Calculated properties

| formula | system | method | remark | nuclear quadrupole coupling constant C_Q of ⁷¹Ga [MHz] |
|---|---|---|---|---|
| a-InGaZnO₄ obtained at a quenching rate of 3 K ps⁻¹ | Ga atom (bonded to 4 O; 3.08 Å from the defect) at interstitial H (charge -1; as a hydroxyl; nearest metals Ga at 2.4 Å, In at 2.6 Å, Ga at 2.7 Å, Ga at 2.9 Å and Zn at 3.1 Å) | HSE06 on r2SCAN geometries | such values missed their lab check; a learned potential made the glass; metals trap two of the electrons, and in HSE06 such forms are almost never as stable as charge +1 | 21.7 |